Simulation summary

With vdW-DF2, we obtain for Si2Cl6 on unpassivated RuAl(110) (molecular adsorption, coverage 1.00 nm⁻²) (remark: the same calculation in r2SCAN+rVV10 missed its lab check; at best metastable, as a reacted form is lower in r2SCAN+rVV10) an E_ads (negative for stable adsorption) of -0.63 eV.

Calculations on a Ga atom (bonded to 5 O; to 4 O without the defect; 3.45 Å from the defect) at interstitial H (charge -1; as a hydroxyl; nearest metals Zn at 2.5 Å, Zn at 2.6 Å, In at 2.7 Å, In at 2.9 Å and Zn at 2.9 Å) in amorphous oxide with a metal composition of In:Ga:Zn = 2:1:3 with HSE06 on r2SCAN geometries (remark: such values missed their lab check; a learned potential made the glass; it may ionize in a larger cell; metals trap two of the electrons, and in HSE06 such forms are almost never as stable as charge +1) yield a ⁷¹Ga QCC (C_Q) of -19.6 MHz.

With RPBE//rev-vdW-DF2, we obtain for layer of F adatoms on the Al-terminated (110) surface of Al3Ta (1.4 nm² surface supercell) (remark: not checked against measurements) an E_f per adsorbate at 0.7 nm⁻² (average, referenced to F2(g)) of -4.14 eV, an E_f per adsorbate at 4.3 nm⁻² (average, referenced to F2(g)) of -4.13 eV, an E_f per adsorbate at 6.5 nm⁻² (average, referenced to F2(g)) of -4.10 eV and an E_f per adsorbate at 8.6 nm⁻² (average, referenced to F2(g)) of -4.09 eV.

With r²SCAN, we obtain for an O atom (bonded to 2 In and 2 Zn at 1.91 to 2.26 Å) in amorphous InGaZnO4 quenched at 3 K/ps (defect-free quenched configuration #8) (remark: such values missed their lab check; a learned potential made the glass) a NQCC C_Q for ¹⁷O of -1.79 MHz and an asymmetry parameter η of the electric field gradient tensor of 0.38.

Calculations on the gas-phase reaction La(acac)3 → La(acac)2 + acac (acac: acetylacetonato) with a collision-limit estimate on r2SCAN-D4//PBE0-D3(BJ) (remark: not checked against measurements) yield a common logarithm of an upper bound on the high-pressure-limit rate constant in s⁻¹ at 200 °C of -29.8, a common logarithm of an upper bound on the high-pressure-limit rate constant in s⁻¹ at 300 °C of -21.0 and a common logarithm of an upper bound on the high-pressure-limit rate constant in s⁻¹ at 400 °C of -14.7.

Calculations on rhodium growth via RhCl(CO)2(gas) + 1/6 Al(CH3)3(gas) → Rh(solid) + 1/6 AlCl3(gas) + 1/2 CH3Cl(gas) + 2 CO(gas) with ωB97M-V with measured sublimation enthalpies (remark: this method missed its lab check) yield a ΔH_298K for the reaction of -1.12 eV.

Calculations on an O atom (neighbours In at 2.06 Å (which has 5 O), In at 2.09 Å (5 O), In at 2.13 Å (6 O); 2.43 Å from the defect) at an O vacancy (charge +1; the missing O was bonded to 4 In; nearest metals In at 1.9 Å, In at 2.2 Å, In at 2.3 Å, In at 2.6 Å and In at 3.6 Å) in amorphous In2O3 with LAK on r2SCAN geometries (remark: a learned potential made the glass; it may ionize in a larger cell; this form is never the stable one in HSE06) yield a s-orbital spin population in the atom's PAW sphere of 0.004 electrons and an α minus β p-electron population in the atom's PAW sphere of 0.032 electrons.

With harmonic transition-state theory on rev-vdW-DF2, we obtain for the reaction Ir(EtCp)* + O* → Ir(cyclo[C(CHCH3)CHCHCHCH])* + OH* on Ir(211) (remark: this method missed its lab check on barriers) a log10 of the forward rate constant in site⁻¹ s⁻¹ at 200 °C and unit coverages of 1.5, a log10 of the forward rate constant in site⁻¹ s⁻¹ at 300 °C and unit coverages of 3.7, a log10 of the forward rate constant in site⁻¹ s⁻¹ at 400 °C and unit coverages of 5.2 and a common logarithm of the rate constant of the back reaction in s⁻¹ per site, at 300 °C and unit coverages of -1.4.

With LDA, we obtain for a parallel bilayer of SnS2 on GaS in AbbA AbC stacking (stacking written from the bottom layer up, anion sites capitalized, lattice mismatch fully accommodated by strain) (remark: not checked against measurements) a total energy with respect to AbbA BcA stacking of 58.94 meV per unit cell, a vdW gap d_vdW (atomic plane to atomic plane) of 3.654 angstrom and an electrostatic potential jump from the vacuum below to the vacuum above of -37.0 mV.

Calculations on a Re(Al) center in wurtzite aluminum nitride (neutral point defects, number density 1·10²⁰ cm⁻³) with r2SCAN + T-matrix and Boltzmann transport (remark: this method missed its lab check) yield an in-plane (⊥ c) lattice thermal conductivity at 300 K of 98.2 W m⁻¹ K⁻¹ and a κph(300 K) along c of 104 W m⁻¹ K⁻¹.

Calculations on the reaction YH3* → Y vacancy + YH3(g) at a top Y atom (originally bonded to 8 F) on (010) YF3 (surface unit cell of 1.66 nm²) with HSE06-D3(BJ)//r2SCAN+rVV10 (remark: not checked against measurements) yield an E_des(etch product) of 6.38 eV.

Calculations on a Zr atom (in C8H24N4Zr; bonded to 4 N, and to Cl of the surface) of reacted Zr(NMe2)4 (split into C6H18ClN3Zr (with Cl from the slab, with no bond to the surface) and C2H6N (on Si)) on silicon (100) surface in the 2×1 reconstruction with one chlorine atom bonded to each dimer atom (areal coverage of 0.85 per square nanometer) with HSE06 ΔSCF on r2SCAN+rVV10 geometries (remark: not checked against measurements; other products may be lower; less sure for a transition metal in a compound) yield a core-level Zr 3d5/2 binding-energy shift (relative to Zr bonded to 4 N in gaseous Zr(NMe2)4) of 0.52 eV.